Within r²SCAN, a neutral F-site vacancy (V_F) in trigonal InGaF6 [P-31c, no. 163] (48-atom cell, chemical potentials of the pure elements) is found to have a defect formation energy of 5.7 eV.
Within LDA, a rhombohedral Ni2AuSn2Sb2(10-11) slab [R-3m, no. 166] (11.0 Å slab) is found to have a work function of 4.4 eV.
Within r²SCAN, orthorhombic MgOsO4 [Cmmm, no. 65] is found to have a calculated band gap of 0.5 eV.
Within GGA-PBEsol, tetragonal Ba4RhAu [P4/mmm, no. 123] is found to have an energy of formation of -0.3 eV per atom.
Hg-site Al (Al_Hg) in rhombohedral Rb2K2HgP2 [R-3m, no. 166] (1/4 substitution) was studied in Hartree-Fock, where its largest spin moment on one atom equals 0.022 μB.
a monoclinic IrPtGe2(010) slab [P21/m, no. 11] (7.4 Å slab) was studied in r2SCAN+SOC (remark: doubtful: it includes the strain energy of another functional's geometry), where its surface energy equals 1.6 J/m².
Co-site Cu (Cu_Co) (site 2 of 2) in tetragonal Co3Pd [I4/mmm, no. 139] (4.17% Cu doping) was studied in GGA-PBEsol, where its density of states within about 0.4 eV of the Fermi level equals 1.053 states/eV per atom, its spin polarisation near the Fermi level equals -68.82 %, its net spin moment of the cell equals 42.48 μB and its largest spin moment on one atom equals 1.803 μB.
Ni2Cu [I41/amd] was studied in HISS, where its density of states within about 0.4 eV of the Fermi level equals 0.238 states/eV per atom, its spin polarisation near the Fermi level equals -15.24 % and its largest spin moment on one atom equals 0.949 μB.
Ge-site Si (Si_Ge) (9-fold site) in orthorhombic Y5Ge6 [Cmmm, no. 65] (1/18 substitution) was studied in LDA (remark: doubtful: it includes the strain energy of another functional's geometry), where its substitution energy equals 0.1 eV.
Within GGA-PBEsol, a hexagonal La2AgSi3(11-20) slab [P-6m2, no. 187] (8.4 Å slab) is found to have a surface energy of 1.2 J/m².
Within r2SCAN+D3(BJ), a neutral H interstitial defect (H_i) in tetragonal MgZr2Ti [P4/mmm, no. 123] (simulation box of 36 atoms) is found to have a density of states within about 0.4 eV of the Fermi level of 0.804 states/eV per atom.
Within GGA-PBEsol, a hexagonal Mn3Sn(10-10) slab [P63/mmc, no. 194] (9.3 Å slab) (remark: doubtful) is found to have a mean distance to the nearest neighbour of 2.422 Å, a distance between the film's outermost nuclei of 8.102 Å and a shortest distance between two atoms of 2.295 Å.
Within r2SCAN+SOC, tetragonal Ti3TaIn2 [P4/mmm, no. 123] is found to have a density of states within about 0.2 eV of the Fermi level of 0.626 states/eV per atom.
Within AM05, a cubic VCrFe2(110) slab [F-43m, no. 216] (6.0 Å slab) (remark: doubtful) is found to have a calculated band gap of 0.0 eV.
monoclinic Ti2PtS4Se2 [Cm, no. 8] was studied in PET-OMat-S+D3(BJ) (machine-learned potential), where its energy of formation equals -1.0 eV per atom.
Within EAM (force field), a tetragonal FePd2Au(110) slab [P4/mmm, no. 123] (7.8 Å slab) is found to have a surface energy of 1.5 J/m².